ThGa2 [I41/amd] was studied in GGA-PBEsol, where its incompressibility equals 106 GPa.
Within rev-vdW-DF2, Ge3TeSe2 [P3m1, No. 156] is found to have a ΔEf of -0.20 eV atom⁻¹.
Y4SbS2 [Cmcm] was studied in r2SCAN+rVV10, where its calculated density equals 5.23 g cm⁻³, its signed distance to the hull of all other phases (positive above) equals 12 meV per atom, its atomization energy per atom equals 5.50 eV atom⁻¹ and its density of states at the Fermi level equals 0.32 per eV per atom.
Within r²SCAN, Cu3SbSe4 [I-42m] is found to have a γ (most stable face and termination) of 0.29 J/m².